We ran LDA on Pd2Pt7AuAg (Cm, monoclinic) and found that its density of states within about 0.4 eV of the Fermi level is 1.322 states/eV per atom.

When a (110) film of IrRh4 (about 8 Å thick ({210} on the underlying cubic axes)) is calculated with PBEsol+SOC, the work function is 4.7 eV.

When Rb2PdH2 (I4/mmm, tetragonal) is calculated with r²SCAN, the elastic constant C44 is 4.63 GPa, the Poisson's ratio (Hill average) is 0.287, the longitudinal speed of sound in a polycrystal is 2.664 km/s, the transverse speed of sound in a polycrystal is 1.457 km/s and the elastic Debye temperature is 168.4 K.

We ran HSE on Hf2Nb3C2N3 (C2/m, monoclinic) and found that its calculated band gap is 0.0 eV.

When Ru substituting for Hf (6-fold site) in Hf3Ge2 (P4/mbm) (1 in 18) is calculated with r2SCAN+D3(BJ)-ATM, the substitution energy is 1.7 eV.

When CuNb2O6 (P-1, triclinic) is calculated with r²SCAN (remark: not the ground state; doubtful), the mean electron effective mass is 2.29 m_e.

We ran PET-OMat-S (machine-learned potential) on Al2PSb (I-42d) and found that its formation energy is -0.4 eV/atom.

When calcium replacing magnesium (Ca(Mg)) (next to 1 Al, 3 Mg and 12 Zn) in Mg3Zn8Al (R3m, rhombohedral) (16.7% Ca) is calculated with r2SCAN+D4, the density of states within about 0.4 eV of the Fermi level is 0.299 states/eV per atom.